SevenNet-0+D3(BJ) (machine-learned potential) run on KPdO6Br (P312, trigonal) finished: formation energy = -0.33 eV/atom
r2SCAN run on BaSrW2O8 (I-4) finished: formation energy = -2.87 eV/atom
rVV10 run on Rb2PbCd2Se4 (C2/m, monoclinic) (remark: doubtful: it includes the strain energy of another functional's geometry) finished: formation energy = -0.81 eV/atom
HSE06 run on NbMoS2Se2 (P-6m2, hexagonal) (remark: doubtful: it includes the strain energy of another functional's geometry) finished: formation energy = -0.95 eV/atom